First-principles data

NaBi2MnO6 in R3 by r²SCAN+U => hole mass (in the ab plane) 4.1 m_e, hole mass (along c) 5.5 m_e
HfZr3Ge2 in Fmm2 by r2SCAN => permittivity at 633 nm (ε1) 4.7, permittivity at 633 nm (ε2) 17
Ca2GaF7 in #62 by r²SCAN shifted to the HSE06 gap => onset of direct absorption at 1 per μm 9.09 eV, calculated onset above band gap 0.22 eV, onset of direct absorption at 10 per μm 9.75 eV, direct absorption at 589 nm 0.00 per μm, efficiency of an ideal solar cell 0.5 μm thick by direct absorption 0.0 %
Rb4PdAs2S8 in #2 by r²SCAN+rVV10 => field gradient Vzz (As) 5.89 ×10²¹ V/m², field gradient's asymmetry (As) 0.94, quadrupole coupling size (As) 44.3 MHz, highest NQR line (As) 25.2 MHz